Computed values

At the a collision-limit estimate on CCSD(T)//PBE0-D3(BJ) level, the gas-phase reaction [InH2(OiPr)]2 → 2 InH2(OiPr) (remark: not checked against measurements) shows an upper-limit estimate of log10(k_∞ / s⁻¹) at T = 200 °C of -3.5, an upper-limit estimate of log10(k_∞ / s⁻¹) at T = 300 °C of 0.7 and an upper-limit estimate of log10(k_∞ / s⁻¹) at T = 400 °C of 3.7.
According to RPBE on rescaled r2SCAN geometries, the Zr_Cu-N_i pair in Cu in No. 225 (supercell with 108 lattice sites) (remark: not checked against measurements) has a binding energy E_b in the most energetically favorable arrangement identified (positive values indicate attraction) of 1.177 eV.
At the ωB97M-V//ωB97X-D3(BJ) level, gaseous GaMe2(CH2tBu) (name: dimethyl(neopentyl)gallium) shows a C 2p character of the vertically ionized orbital of 76 %, a Ga 4p character of the vertically ionized orbital of 10 %, a H 1s character of the vertically ionized orbital of 7 %, a C 2s character of the vertically ionized orbital of 4 % and a √⟨r²⟩ of the orbital emptied upon vertical ionization of 2.1 Å.
According to LDA, Sr-site-substituted SrTiO3 in the perovskite structure (4 Ba per 8 f.u.) (one quasi-random cell, (111) film at +2% biaxial strain, space group Cc, pseudocubic axes a ≤ b ≤ c, single domain at 0 K and fixed strain) (remark: the same calculation in r2SCAN+rVV10 missed its lab check; for one orientation of the dopants; the cell is polar, so this may be a frozen ferroelectric's response; omits the quantum motion that keeps real SrTiO3 non-polar) has an average static permittivity ⟨ε_s⟩ of 91.3, an out-of-plane static dielectric constant of 78.4, an ε_s along a of 105, an ε_b(0) of 105 and a c-axis static κ of 64.7.
According to RPBE, a 3-atom Mo cluster on bare NiSi(010), in the setting Pnma, whose b is the shortest axis (lowest energy found, reactions with the surface allowed) (remark: the same calculation in r2SCAN+rVV10 missed its lab check; may include a change of the surface itself; it reacts with the surface, and a lower structure may well be missing; the thin slab distorts; the surface is metastable, as it has a lower form) has a binding energy per atom relative to isolated adatoms (positive = bound) of 0.44 eV, an energy per atom relative to the bulk metal of 0.24 eV and an energy released per atom on forming the adsorbed cluster from free gas-phase atoms (positive if exothermic) of 5.41 eV.
According to ωB97M-V/SMD//B3LYP-D4 with 12 explicit outer waters, the aqueous [Cu(C2H3N3)(H2O)2]⁺ ion (T-shaped, singlet, ligand bound by 1 ring N, protonated at ring N; ligand, in any protonation state: 1,2,4-triazole) (remark: a structure keeps a stray imaginary mode) has a sum of IAO charges on the outer-shell water molecules of 0.25 e.
According to r²SCAN, an erbium-for-zirconium substitution in ZrHfO4 in No. 2 (chemically ordered alloy) has a number of unpaired spins in the +1 charge state (4f electrons not counted) of 0.0, a number of unpaired spins in the 0 charge state (4f electrons not counted) of 1 and a number of unpaired spins in the -1 charge state (4f electrons not counted) of 0.0.
At the PBE0-D3(BJ)/SMD//B3LYP-D4 level, the aqueous cleavage of the Ge-H bond of Ge(SiH3)3-H (a cluster model of SiGe) by HF2⁻ (3 further explicit waters, etchant at 1 mol/L, direct path with no adduct) (remark: this method missed its lab check) shows a free energy of the pre-reaction complex with respect to the isolated reactants at 25 °C of 31.5 kJ mol⁻¹, a ΔG_TS relative to the free reactants at 25 °C (Ge–F formed, Ge–H broken, H transferred) of 141.8 kJ mol⁻¹ and a ΔG_PC relative to isolated reactants (T = 25 °C) of 44.4 kJ mol⁻¹.
According to ωB97M-V//ωB97X-D3(BJ), the gas-phase dissociative electron attachment e⁻ + Y(vinyl)Cl2 → Y(vinyl)Cl + Cl⁻ (remark: not checked against measurements) has a thermodynamic threshold energy at 0 K of 1.83 eV.
At the r²SCAN level, symmetric [1-100] tilt GB on the (22-49) plane in hcp Ru (remark: not checked against measurements) shows a work of separation of 4.74 J/m^2.
At the rev-vdW-DF2//r2SCAN+rVV10 level, a full inhibitor layer of isopropanol (bound by iPrOH → C3H7O* + H*, opening a bond of the surface) on amorphous SiO2 with 4.1 OH per 100 Å² of surface (inhibitor coverage 1.4 nm⁻² (molecules), 1.45 nm² cell) (remark: r2SCAN+rVV10 missed its lab check on layers' densities and losses; one more molecule would fit; one patch of a glass that a learned potential made; sensitive to the site; the slab has a lower form; this layer may not form) shows an average energy change of the reaction per molecule of -1.25 eV.
According to r2SCAN+rVV10 with PBEsol's Born charges and ε∞, rutile TiO2 with 1 Ti replaced by Zr in a supercell of 8 formula units (stress-free, space group C2/m, the ideal rutile cell's axes a ≤ b, single domain at 0 K and fixed strain) (remark: this method missed its lab check; undoped rutile TiO2 comes out much too soft) has an average static permittivity ⟨ε_s⟩ of 190, an ε_s along a of 162, an ε_b(0) of 162 and a c-axis static κ of 245.
At the RPBE on r2SCAN+rVV10 geometries level, a shorted capacitor of wurtzite Al0.67Sc0.33N (0001) between Al(111) electrodes (8 cation planes thick, ordered alloy with zigzag chains of the rarer cation, fcc Al strained to fit the film, abrupt single-domain model, with 1 N removed and 1 O added for each outermost cation at its top interface, polarized away from the top interface) (remark: not checked against measurements; an electrode reconstructed in the reference capacitor; includes any change in the interface's reconstruction) shows an energy change from the stoichiometric interface (relative to N2 and O2 at 0 K, uncorrected) of -2.45 eV per N replaced.
At the HSE06 on r2SCAN geometries level, a Zn atom (bonded to 4 O and 1 H; to 4 O without the defect; 1.92 Å from the defect) at interstitial H (charge -1; as H on metal; nearest metals Zn at 1.6 Å, Zn at 1.9 Å, In at 2.5 Å, Zn at 2.7 Å and In at 2.8 Å) in amorphous InGaZnO4 generated with a cooling rate of 3 K/ps (remark: such values missed their lab check; a learned potential made the glass; usually not the lowest form at this charge; includes a lasting rearrangement of the glass; the sign means little, as η is near 1) shows a ⁶⁷Zn quadrupolar coupling constant C_Q of -11.4 MHz.
At the r2SCAN+rVV10 level, PH3 adsorbed on Si(110) surface with each topmost Si atom capped by one hydrogen atom (1.25 nm² supercell) (remark: not checked against measurements) shows a molecular adsorption energy (negative if bound) of -0.14 eV.
According to r²SCAN, the polar Pca2₁ phase of ZrO2 with 6.25 cat.% Sm and compensating vacancies on 1.56% of O sites (mechanically free, single Zr30Sm2O63 SQS, monodomain, long axis as 1, polarization as 3, sign of P taken from the fluorite reference) (remark: not checked against measurements) has a 33 component of the piezoelectric strain tensor d of -2.1 pm/V, a 31 component of the piezoelectric strain tensor d of -3.2 pm/V, a 32 component of the piezoelectric strain tensor d of -3.3 pm/V, a 15 component of the piezoelectric strain tensor d of -3.9 pm/V, a 24 component of the piezoelectric strain tensor d of 8.8 pm/V and a d33,f of a substrate-clamped film along the c axis of -4.09 pm/V.
At the B2GP-PLYP-D3(BJ)//ωB97X-D3(BJ) level, the gas-phase dissociative ionization e⁻ + NbOF3 → NbF3⁺ + O + 2 e⁻ (remark: not checked against measurements) shows a thermodynamic threshold energy at 0 K of 16.22 eV.
At the ωB97M-V//ωB97X-D3(BJ) level, the gas-phase dissociation CrO2Br2⁻ → CrOBr2 + O⁻ (remark: not checked against measurements; unsure, as CCSD(T) disagrees; the double hybrid and the other functionals disagree) shows a dissociation energy (T = 0 K) of 6.20 eV.
According to transition-state theory on rev-vdW-DF2//r2SCAN+rVV10 (no better than guessing on published processes), the initial uptake of tricarbonyl(trimethylenemethane)ruthenium after the inhibitor trichloro(propyl)silane (100 Pa; a layer with a one-molecule gap in each cell wherever it stays) on adsorbate-free TiN(100) paired with non-crystalline SiO2 bearing 4.1 OH per square nanometre (precursor gas at 10 Pa) (remark: this method missed its lab check on sticking probabilities; first steps on ideal surfaces, not a film's selectivity; one patch of a glass that a learned potential made; the limits are for a further step that takes 1 s or no time; the reference surface relaxed to a lower form; the slab has a lower form; this approach missed its lab check on selectivity; uptake on TiN(100) is rough) has a lower bound of log10 of the TiN(100)-to-SiO2 uptake-rate ratio at 150 °C of -1.5, a lower bound of log10 of the TiN(100)-to-SiO2 uptake-rate ratio at 250 °C of -3.7, a lower bound of log10 of the TiN(100)-to-SiO2 uptake-rate ratio at 350 °C of -5.0, an upper-bound log10 uptake-rate ratio TiN(100)/SiO2 at 150 °C of 2.8, an upper-bound log10 uptake-rate ratio TiN(100)/SiO2 at 250 °C of 4.3 and an upper-bound log10 uptake-rate ratio TiN(100)/SiO2 at 350 °C of 5.5.
According to r2SCAN with spin–orbit coupling + Boltzmann transport with a constant mean free path, Pb3Zr5Si in No. 193 (cell and coordinates from the r²SCAN meta-GGA) (remark: the same calculation in r2SCAN missed its lab check; the mean Hall coefficient's sign depends on the scattering that is assumed) has a low-field Hall coefficient R_0 for H ∥ a at T = 295 K of -0.376 ×10⁻¹⁰ m³/C, an ordinary Hall coefficient R_0 in the low-field limit (T = 295 K, H ∥ c, negative for electrons) of 5.63 ×10⁻¹⁰ m³/C and a low-field ordinary Hall constant at 295 K, averaged over field directions (positive if hole-like) of 1.63 ×10⁻¹⁰ m³/C.
At the r²SCAN level, a sulfur-for-aluminum substitution in L12 ScAl3 in No. 221 (remark: not checked against measurements) shows a lowest principal value of the force dipole tensor (positive when it dilates the crystal) of -2.1 eV, an intermediate principal elastic dipole component (sign convention: positive = expansive) of -2.1 eV and a P_1 (elastic dipole principal values ordered P_1 ≥ P_2 ≥ P_3, positive for dilatation of the crystal) of 7.9 eV.
At the harmonic transition-state theory on r2SCAN+rVV10//rev-vdW-DF2 level, Ta(NH2)Br5* dissociation to Ta(NH)Br5* + H* over ε-TaN(10-11) with N termination (remark: the same calculation in rev-vdW-DF2 missed its lab check on barriers; a lower path, on which other bonds change too, may exist; the barrier may be far too high, as the path may not begin at the reactant's lowest pose) shows a 200 °C forward rate constant, log10(k/s⁻¹) of 3.5, a 300 °C forward rate constant, log10(k/s⁻¹) of 4.9, a 400 °C forward rate constant, log10(k/s⁻¹) of 5.8 and a log10 of the reverse rate coefficient in s⁻¹ per surface site at 300 °C, for unit coverages of the reacting species of -7.2.
At the r2SCAN-D4//ωB97X-D3(BJ) level, the gas-phase dissociative ionization e⁻ + GeMe2Cl2 → GeMe2Cl + Cl⁺ + 2 e⁻ (remark: not checked against measurements) shows a thermodynamic threshold energy at 0 K of 17.24 eV.
According to B2GP-PLYP-D3(BJ)//ωB97X-D3(BJ), the gas-phase dissociative electron attachment e⁻ + Pt(MeCp)Me → PtMe⁻ + MeCp (remark: not checked against measurements; a ground state's spin is unsure) has a thermodynamic threshold energy at 0 K of 1.15 eV.